LiWN2 (P6_3/mmc) by vdW-DF3-opt2 → net magnetic moment 0.0 μB/atom
KInCl3 (R-3) by r2SCAN+rVV10 → net magnetic moment 0.0 μB/atom
molybdenum borocarbide (Cmcm) by DFT (PBE) → net magnetic moment 0.0 μB/atom
TaB2PO8 (R3) by r2SCAN+rVV10 → net magnetic moment 0.0 μB/atom
PtCdSn (F-43m) by BEEF-vdW → net magnetic moment 0.0 μB/atom
Rh5Cd2In37 (P422) by r2SCAN meta-GGA → net magnetic moment 0.0 μB/atom
LiCu3S8 (R-3) by r2SCAN meta-GGA → net magnetic moment 0.0 μB/atom
Rb2AgPdCl5 (P4/mmm) by DFT-LDA → net magnetic moment 0.0 μB/atom
Li6Mg5In4Cl20 (P2_1/c) by r2SCAN+rVV10 → net magnetic moment 0.0 μB/atom
HgSeO2F (P-1) by r2SCAN+rVV10 → net magnetic moment 0.0 μB/atom
KGeAs (P3m1) by r2SCAN+rVV10 → net magnetic moment 0.0 μB/atom
SrCa2Hg2 (I4/mmm) by DFT (PBEsol) → net magnetic moment 0.0 μB/atom